Simulation summary

DFT-HSE06 run on baddeleyite-type HfO2, silicon dopant on a hafnium site neighboring a tantalum dopant on a hafnium site, charge 0, spin 1/2, about C1 symmetry, nucleus: O with 1 Si at 1.67 Å and 2 Hf at 2.13 to 2.18 Å, 1.67 Å from the atom with the most spin finished: isotropic part of the ¹⁷O hyperfine tensor = -67.3 MHz, electron–nuclear dipolar coupling constant T for ¹⁷O (A∥ = A_iso + 2T) = -8.93 MHz, ¹⁷O quadrupole coupling constant = -3.29 MHz, quadrupolar asymmetry parameter ηQ = 0.65, local spin population from Voronoi analysis = 0.056 electrons, Ns↑ − Ns↓ in the atom's PAW sphere = 0.007 electrons
r2SCAN-D4/SMD//B3LYP-D4 run on aqueous-phase Si–N bond breaking by H3PO4 in silicon nitride modeled by the Si(NH2)2F-NHSiH3 cluster, explicit solvation by 6 further H2O, 1 mol dm⁻³ etchant, by an associative mechanism (remark: this method missed its lab check; the change with temperature is unreliable; probably overstates the barrier, as another protonated group would leave first; ωB97M-V's Si-N barriers are far below those from measured etch rates) finished: log10 of the Eyring rate constant per bond (s⁻¹) at 160 °C and 1 M etchant = 8.5
DFT-HSE06 run on HfSiO4 (space group I4_1/amd, #141), iron dopant on a hafnium site, charge 0, spin 3, about C1 symmetry, nucleus: O with 1 Si at 1.63 Å, 1 Fe at 2.11 Å and 1 Hf at 2.26 Å, 2.11 Å from the atom with the most spin (remark: the ground state is unsure) finished: isotropic part of the ¹⁷O hyperfine tensor = -12.1 MHz, electron–nuclear dipolar coupling constant T for ¹⁷O (A∥ = A_iso + 2T) = -1.59 MHz, local spin population from Voronoi analysis = 0.084 electrons, Ns↑ − Ns↓ in the atom's PAW sphere = 0.009 electrons, net p-electron spin within the atom's projector augmented-wave sphere = 0.068 electrons
r2SCAN+rVV10 run on β-ZrF4(100), ligand transfer F* + Al(C2H5)3 → C2H5* + AlF(C2H5)2, which hands C2H5 to a top Zr atom (originally bonded to 6 F), 1.54 nm² cell (remark: the product has a lower form) finished: ΔZPE of reaction (separated reactants → separated products) = -0.01 eV
r2SCAN ΔSCF on r2SCAN+rVV10 geometries run on clean GaAs(110), Si atom (in H2ISi; bonded to 2 H and I, and to As of the surface) of reacted SiH2I2 (split into H2ISi (on As) and I (on Ga)), 0.74 nm⁻² coverage (remark: its lab check passed, but had no case like this; other products may be lower) finished: Si 2p3/2 BE (vs. E_vac of the adsorbate-free surface, one-point calibration to experiment) = 106.17 eV
r2SCAN on HSE06 geometries run on α-Al2O3, gallium dopant on an aluminum site neighboring a magnesium dopant on an aluminum site, charge +1, spin 1, about C1 symmetry, nucleus: Mg with 6 O at 1.94 to 2.34 Å, part of the defect, 2.34 Å from the atom with the most spin (remark: the isotropic part lacks core polarization) finished: ²⁵Mg isotropic hyperfine coupling constant = 1.03 MHz, b(²⁵Mg) = (A∥ − a)/2 = -0.26 MHz
r2SCAN+rVV10 run on IrAl/Ga0.67Sc0.33N/IrAl stack in short circuit ((0001)-oriented wurtzite film, Ir-terminated (001) electrodes), 8 cation monolayers, ordered supercell with zigzag chains of the less abundant cation, CsCl-type IrAl strained to match the film in-plane, atomically abrupt single-domain model, layers indexed from the P-tail interface (remark: not checked against measurements) finished: out-of-plane polar offset Δz(cation–anion) at cation plane 7 = 0.58 Å, out-of-plane polar offset Δz(cation–anion) at cation plane 8 = 0.62 Å
DFT-PBEsol run on isolated Co adatom on Pt(111) under 3% biaxial tensile strain finished: shortest distance to an Pt atom at the transition state of the lowest-barrier hop = 2.30 Å, zTS − z_top(clean) for the lowest-barrier hop = 1.56 Å, Bader charge at the transition state for the most favourable hop = 0.50 e, magnitude of the Hirshfeld atomic spin population N↑ − N↓ of the adatom at the easiest hop's saddle point = 2.24 μB
rev-vdW-DF2 run on HfCp2(NH)Cl adsorbed on Hf/N-terminated HfN(100) finished: shortest Hf-N distance (adsorbate Hf, surface N) = 2.24 Å, shortest bond from adsorbate Hf to surface Hf = 3.14 Å, shortest C-Hf distance (adsorbate C, surface Hf) = 2.69 Å, shortest Cl-Hf distance (adsorbate Cl, surface Hf) = 2.55 Å, shortest N-Hf distance (adsorbate N, surface Hf) = 2.06 Å, longest hafnium-carbon bond length in the adsorbate = 2.61 Å
DFT-r2SCAN run on amorphous Ga-Zn-O with Ga:Zn = 1:2, O atom (bonded to 2 Ga and 1 Zn; 3.59 Å from the defect) at an O vacancy (charge 0; the missing O was bonded to 2 Ga and 2 Zn; nearest metals Ga at 1.5 Å, Zn at 1.5 Å, Ga at 1.9 Å, Zn at 2.9 Å and Ga at 3.5 Å) (remark: not checked against measurements; a learned potential made the glass; with the core hole its sign may differ) finished: initial-state O 1s core-level binding energy shift relative to the O average in the defect-free film = -0.02 eV, initial-state oxygen 1s core-electron binding energy minus that of the same atom without the defect = 0.04 eV
HSE06 on r2SCAN geometries run on amorphous In-Ga-Zn oxide (In:Ga:Zn = 2:1:2), Zn atom (bonded to 4 O at 1.92 to 2.13 Å), defect-free, quenched sample 7 (remark: such values missed their lab check; a learned potential made the glass) finished: QCC C_Q for Zn-67 = 27.3 MHz
r2SCAN-D4//ωB97X-D3(BJ) run on post-reaction complex of the ligand exchange AlF3 + SnCl4 → AlClF2 + SnCl3F in the gas phase, total electron spin 0 (remark: not checked against measurements) finished: relative enthalpy at 298 K (vs. separated reactants) = -80.0 kJ mol⁻¹
optB88-vdW//rev-vdW-DF2 run on Ti(CH3CH(CH3)O)4 adsorbed on Si-terminated C54-TiSi2(111) precovered with 3.3 N(CH3)2 per nm², 1.82 nm² of surface per periodic cell (remark: the same calculation in rev-vdW-DF2 missed its lab check on clean surfaces) finished: adsorbate binding energy (negative = attractive) = -1.19 eV
DFT-r2SCAN run on 2H-MoS2 (space group P63/mmc), C on S's site next to F on S's site, 2H polytype, at the measured lattice, charge 0, C3v symmetry, local vibrational mode: the 2nd highest of 2, 2-fold degenerate finished: proportion of the vibrational mode's kinetic energy localised on the carbon of the defect = 0.93
r2SCAN on r2SCAN+rVV10 geometries run on clean AlN(10-10), reacted AsH3 (split into AsH2 (on Al) and H (on N)), 1.08 nm⁻² coverage (remark: other products may be lower) finished: change in vacuum level on adsorption (after minus before) = -0.14 eV
rev-vdW-DF2 on r2SCAN+rVV10 geometries run on one Fe atom on free-standing monolayer 1H-MoSe2 with a vacancy of one Mo and three of its Se neighbours (cut from the upper face) (remark: the same calculation in r2SCAN+rVV10 missed its lab check) finished: binding strength at the deepest site, measured from the isolated atom (positive if bound) = 5.26 eV, penetration transition-state energy vs. free atom = -4.95 eV, energy of the most strongly bound site measured from the adatom state on the pristine sheet = -3.40 eV, energy at the through-sheet saddle point with respect to an adatom on the defect-free sheet = -3.10 eV
r2SCAN-D4//ωB97X-D3(BJ) run on gas-phase dissociation NbF5(NCMe) → NbF4(NCMe) + F, NCMe: acetonitrile (remark: not checked against measurements) finished: ΔE_diss(0 K) = 5.50 eV
DFT-r2SCAN run on As dangling bond backed by one each of As, Ga and In, with an Cl atom added, near the interface of Al2O3 on As-terminated In0.5Ga0.5As(001), 1.3 Å inside In0.5Ga0.5As from interface 2, where its bottom As-terminated (001) surface meets Al2O3 (remark: one site in one model; shallow levels aren't counted; a lower structure may be missing; the passivant doesn't stay bonded at the defect; the defect moves or rebonds away from this site) finished: stable charge state q for EF anywhere in the In0.5Ga0.5As band gap = -1 e
DFT-r2SCAN run on AlAs (space group F-43m, #216), isotropic in-plane tensile strain, (100) orientation, out-of-plane lattice spacing optimized finished: normal stress σ along the in-plane [010] direction at the highest point of the stress-strain curve (σ > 0 in tension) = 14.7 GPa, in-plane normal stress perpendicular to [010] at maximum stress (tension positive) = 14.7 GPa, shortest Al–As bond length at peak stress among bonds present in the unstrained crystal = 2.66 Å, max. Al-As interatomic distance at max. stress (zero-strain neighbor list) = 2.66 Å
DFT-r2SCAN run on cubic GaP, silicon dopant on a gallium site neighboring a silicon dopant on a gallium site, charge 0, Cs symmetry, local vibrational mode: the 4th highest of 6, shared by the defect's Si and Si (remark: the structure may be metastable in r2SCAN) finished: proportion of the vibrational mode's kinetic energy carried by the defect Si with the larger separation from its closest P = 0.43, fractional contribution to the mode's kinetic energy from the defect silicon atom whose nearest phosphorus neighbour is closer = 0.19, mode KE fraction on one P (2.26 Å from defect Si) = 0.12, fraction of the mode's kinetic energy on a P atom 2.28 Å from the defect's Si atom (larger fraction of 2 such atoms) = 0.08, fraction of the mode's kinetic energy on a P atom 2.28 Å from the defect's Si atom (smaller fraction of 2 such atoms) = 0.08, fraction of the mode's kinetic energy on a P atom 2.27 Å from the defect's Si atom (larger fraction of 2 such atoms) = 0.04
RPBE//r2SCAN+rVV10 run on adsorbate-free AlN(11-20), reaction Sc (adatom) + Al (top layer) → Sc (top layer) + Al (adatom) (an adatom's exchange into the top layer), cell cross-section 1.07 nm² parallel to the surface (remark: not checked against measurements) finished: ΔE_rxn = -1.38 eV
RPBE//rev-vdW-DF2 run on surface reaction Ti(CH3)Cl3* + H* ⟶ TiCl3* + CH4* over Al-terminated Al3Ti(110) with 17.1 nm⁻² of preadsorbed H, 1.4 nm² of surface per periodic cell (remark: the layer rearranges into a higher form than its reference, and a lower one may exist; the search may have missed a lower arrangement of the layer) finished: activation energy relative to the separately adsorbed reactants = 1.09 eV
PBE0-D3(BJ)/SMD//B3LYP-D4 run on hydrolysis of the Si–Ge bond in the SiGe cluster model SiH2(GeH3)-GeH3 by H2O in aqueous solution, direct path (no adduct), 1 extra explicit water, pure water (remark: this method missed its lab check; the change with temperature is unreliable; ωB97M-V's barriers for Ge and SiGe are far above those from measured etch rates) finished: log10 of the Eyring rate constant per bond (s⁻¹) in pure water at 80 °C = -9.2, log10 of the Eyring rate constant per bond (s⁻¹) in pure water at 160 °C = -6.3
DFT-r2SCAN run on wurtzite-type Zn0.67Mg0.33O containing Zr at 2.08% of cation sites and charge-balancing cation vacancies at 2.08% of cation sites, σ = 0, Zn30Mg16ZrO48 SQS (one configuration), homogeneous P reversal, wurtzite → h-BN-like → inverted wurtzite (remark: not checked against measurements) finished: ferroelectric switching barrier = 33.2 meV per formula unit, end-point energy difference of the switching path (final minus initial) at fixed dopant arrangement = 1.7 meV per formula unit, half the switched polarization along c = 71.9 μC/cm²
LAK + Landauer transport run on Cu at the Σ19 (331)[1-10] symmetric tilt grain boundary in fcc Al, at interstitial sites, 2.88 atoms nm⁻² of solute (remark: the same calculation in r2SCAN missed its lab check on pure metals' clean boundaries; may not be converged) finished: additional specific resistance due to the solute = 0.057 fΩ m², specific resistance = 0.439 fΩ m², R̄ = 37.1 %, conductance per area from the Landauer formula = 0.8455 ×10¹⁵ S/m²
PBEsol ΔSCF on HSE06 geometries run on amorphous SiO2 capped with amorphous Al2O3, O atom (bonded to 2 Si at 1.61 to 1.62 Å with an angle of 133°; 5.0 Å from the defect's centre; 1.9 Å into the amorphous SiO2 from the interface) at an O vacancy (charge 0; 3.1 Å into the amorphous SiO2 from the interface) in a stack (remark: atoms' shifts narrowly missed their lab check; one small model of the interface) finished: O 1s core-level shift relative to the same atom in the defect-free structure = -0.08 eV, ΔEB^initial(O 1s) vs. the same atom without the defect = -0.08 eV, final-state contribution to the O 1s core-level shift relative to the same atom without the defect = 0.00 eV
DFT-r2SCAN run on RuAl (space group Pm-3m, #221), H_i-O_i defect pair, CsCl structure type, 108 lattice sites, pair separation 3.76 Å, no common host nearest neighbours, H with 2 Ru and 2 Al nearest neighbours, O with 2 Al and 2 Ru (remark: not checked against measurements) finished: pair binding energy (positive when binding is favorable) = -0.071 eV
r2SCAN+rVV10 run on α-cristobalite SiO2(101) surface with 4.9 single silanol groups/nm², reaction Si-O-H* + SiCl4 → Si-O-SiCl3* + HCl (next cycle's ligand exchange; following O-H* + SiCl4 → O-SiCl3* + HCl and then O-SiCl3* + H2O → O-SiCl2(OH)* + HCl and then O-SiCl2(OH)* + H2O → O-SiCl(OH)2* + HCl and then O-SiCl(OH)2* + H2O → O-Si(OH)3* + HCl; the grafted Si is bonded to one O of the surface), calculated in a cell of 1.63 square nanometers (remark: not checked against measurements) finished: ΔE_ads of the pre-reaction complex (negative when bound) = -0.46 eV, net energy change from isolated reactants to isolated products = -0.17 eV, reaction energy at the best site found, after byproduct desorption and relative to the separated reactants = -0.60 eV, energy of the adsorbed products relative to the separated reactants, prior to desorption = -0.58 eV, desorption energy of the gas-phase product = 0.41 eV
RPBE//r2SCAN+rVV10 run on (111)-oriented SrF2 surface, reaction Sr* + 2 F* + 2 CF3COOH(g) → Sr vacancy + Sr(CF3COO)2(g) + 2 HF(g) at a top Sr atom (originally bonded to 7 F), simulation cell with a 1.29 nm² cross-section parallel to the surface (remark: r2SCAN+rVV10 missed its lab check on which materials etch) finished: energy of the overall reaction per atom removed = 4.24 eV
harmonic transition-state theory on optB88-vdW//rev-vdW-DF2 run on reaction Co(tmeda)Cl2* → Co(CH3N(CH2)CH2CH2N(CH3)CH3)Cl2* + H* on Si-terminated CoSi2(111) precovered with 8.1 H per nm², 1.49 nm² cell, tmeda: tetramethylethylenediamine (remark: the same calculation in rev-vdW-DF2 missed its lab check on clean surfaces' barriers; the layer has a lower arrangement that the search missed; the barrier may be far too high, as the path may not begin at the reactant's lowest pose; may be too fast, as any rise to the separated fragments isn't counted) finished: base-10 logarithm of the reaction probability per incident gas molecule at 300 °C, if not blocked by the layer = -2.3
DFT-r2SCAN run on TaSi2 (space group P6222), H migration by the interstitial mechanism (remark: not checked against measurements) finished: Em (3D diffusion, without ZPE) = 0.55 eV, Em (3D diffusion, with ZPE) = 0.51 eV
DFT-r2SCAN run on amorphous In-Ga-Zn oxide (In:Ga:Zn = 1:1:4), Zn atom (neighbours O at 1.84, 1.85 and 1.96 Å; nearest metal Zn at 2.77 Å; 3.69 Å from the defect) at an O vacancy (charge +2; the missing O was bonded to 1 Ga and 3 Zn; nearest metals Ga at 1.8 Å, Zn at 2.0 Å, Zn at 2.3 Å, Zn at 2.5 Å and Ga at 2.9 Å) (remark: such values missed their lab check; a learned potential made the glass) finished: QCC C_Q for Zn-67 = 55.2 MHz, ηQ = 0.50